DFT results

Task: estimate the r²SCAN result for an O atom (of a hydroxyl; neighbours Zn at 2.04 Å (which has 3 O), Ga at 2.06 Å (5 O), Ga at 2.20 Å (5 O); H at 0.977 Å; 0.98 Å from the defect) at interstitial H (charge -1; as a hydroxyl; nearest metals Ga at 2.2 Å, Zn at 2.4 Å, Ga at 2.4 Å, In at 2.9 Å and Ga at 3.0 Å) in a-InGaZnO$_{4}$ (remark: such values missed their lab check; a learned potential made the glass; metals trap two of the electrons, and in HSE06 such forms are almost never as stable as charge +1; includes a lasting rearrangement of the glass).
Answer: ¹⁷O quadrupole coupling constant (C_Q) -4.72 MHz and quadrupolar asymmetry parameter η$_{Q}$ 0.54